Simulation summary

BEEF-vdW run on Na₂Cu₂SnTe₄ (C2/m) finished: formation energy per atom = -0.39 eV per atom
rVV10 run on Au4H4SeS3 (Cm), -2.4% biaxial strain in the (100) plane finished: V/N = 19.2 Å3/atom
r2SCAN run on KZnHgGaSe₄ (I4̄) (remark: doubtful: the cell and its end members may not have kept one structure) finished: KZn₂GaSe₄–KHg₂GaSe₄ mixing energy (I4̄ endmembers as reference) = 0.488 meV/atom
LDA run on RbCoF6 (R-3m), on the lattice of RbIrF6 finished: magnetization M = 0.25 μ_B/atom
r2SCAN run on ordered Hg₀.₅Zn₀.₅SnAs₂ (I4̄), same cell size and shape as HgZnSn₂Sb₄ finished: lowest zone-center optical phonon frequency (negative if imaginary) = 32.94 cm^-1
r2SCAN run on WN (Cm) finished: density of states N(E) averaged over approximately EF ± 0.2 eV = 0.113 states/eV per atom, direction-averaged resistivity scaling figure of merit (ρ0λ) = 42.57 10⁻¹⁶ Ω m²
r2SCAN run on Li₂LaAlO₄ (I4̄2m) (remark: doubtful) finished: direction-averaged hole mass mh (harmonic mean) = 2.938 m_0
SevenNet-0 (machine-learned potential) run on ZrV₂C₂ (R3̄m) finished: lowest zone-center optical phonon frequency (negative if imaginary) = 160.4 cm^-1
PBEsol run on Ni₃Sn (I4/mmm), biaxially strained by -1% in the (110) plane finished: lowest zone-center optical phonon frequency (negative if imaginary) = 165.3 cm^-1
r2SCAN run on YNiRh (P6̄m2), same cell size and shape as YNiCu finished: computed E_gap = 0.00 eV
PBEsol run on ordered In₀.₂₅Ga₀.₇₅P (Amm2) (remark: doubtful) finished: mean clamped-ion dielectric constant = 10.20, zero-frequency electronic refractive index (directional average) = 3.194
BEEF-vdW run on Y₂HfP₃ (P3̄m1) finished: formation energy per atom = -1.52 eV per atom
HSE06 run on Ga4Al3Sb4As3 (R3m) finished: computed lowest direct band-gap energy E_dir = 0.327 eV, direction-averaged hole mass mh (harmonic mean) = 0.155 m_0
PBEsol run on Y₃Sc₂GaN₆ (Cmmm) (remark: doubtful: the gap is so narrow that the bands may be inverted) finished: electron effective mass = 0.20 m_0
r2SCAN run on NiCuAl2 (Fm-3m) finished: formation energy per atom = -0.47 eV per atom
PET-OMat-S (machine-learned potential) run on Lu2Ti2O7 (C2/m), +1.5% uniaxial strain along [001] finished: total energy per atom referenced to zero strain = 1.273 meV/atom, uniaxial stress (tension positive) = 1.918 GPa